Calculated properties

At the WC level, trigonal Cd3O2Se (P-3m1, No. 164) shows a cell volume per atom of 16 Å³ per atom.

At the DFT-r2SCAN level, tetragonal LaYPt4Ga4 (P4mm, No. 99) (under 12 GPa pressure) shows a cell volume per atom of 17 Å³ per atom.